NbS8TaVW (space group Pmm2, no. 25) | r2SCAN+D3(BJ)-ATM (remark: doubtful: it includes the strain energy of another functional's geometry) | energy of mixing ΔE_mix (reference states: Ta2WVS8 and Nb2WVS8, both in space group Pmm2) -2.908 meV per atom